| crystal | space group | system | functional | computed Eg bowing factor [eV] |
|---|---|---|---|---|
| CdGe0.125Si0.875P2 | I-42d | random alloy | HSE06 | 0.11 |
| ZnGeAs₁.₅P₀.₅ | I-42d, no. 122 | randomly substituted solid solution | HSE06 | 0.16 |
| CuIn₀.₃₇₅B₀.₆₂₅Se₂ | I-42d, no. 122 | randomly substituted solid solution | HSE06 | 2.02 |
| CdGe₀.₇₅Si₀.₂₅P₂ | I-42d, no. 122 | randomly substituted solid solution | HSE06 | 0.31 |
| SrZr₀.₂₅Hf₀.₇₅O₃ | Pnma, no. 62 | randomly substituted solid solution | HSE06 | 0.32 |
| SnSe₀.₂₅Te₀.₇₅ | Pnma, no. 62 | randomly substituted solid solution | HSE06 | 0.07 |
| ZnSn0.5Si0.5As2 | I-42d | random alloy | HSE06 | 0.50 |
| CuAl₀.₂₅B₀.₇₅Se₂ | I-42d, no. 122 | randomly substituted solid solution | HSE06 | -0.05 |
| CdGe₀.₈₇₅Si₀.₁₂₅P₂ | I-42d, no. 122 | randomly substituted solid solution | HSE06 | 0.26 |
| CdSiAs₁.₂₅P₀.₇₅ | I-42d, no. 122 | randomly substituted solid solution | HSE06 | 0.27 |